At the r²SCAN level, Pd8InGe2 in Immm shows a cell volume per atom of 15.6 Å^3/atom.
According to r2SCAN+rVV10, the magnesium cadmium selenide MgCdSe$_2$ in No. 115 has a volumetric mass density of 4.50 g/cm³, a decomposition energy ΔE$_d$ (compound minus competing phases) of 14 meV/atom and an E$_{coh}$ per atom of 3.22 eV atom⁻¹.